First-principles data

When tin monosulfide (010) (space group #62) (6.0 Å thick film) is calculated with MACE-MPA-0 (machine-learned potential), the surface energy is 0.4 J/m2.
We ran GGA-PBE on the (100) surface of RhO2 (space group P42/mnm) (11.2 Å film) (remark: doubtful: it includes the strain energy of another functional's geometry) and found that its surface energy is 1.5 J/m2.
When the (11-20) surface of Ta2Nb2C3 (space group R3m) (4.7 Å film) is calculated with MACE-MPA-0 (machine-learned potential), the surface energy is 2.8 J/m2.
We ran PET-OMAD-S (machine-learned potential) on ordered W₀.₅Mo₀.₅N (100) (space group #44) (7.2 Å thick film) and found that its surface energy is 2.0 J/m2.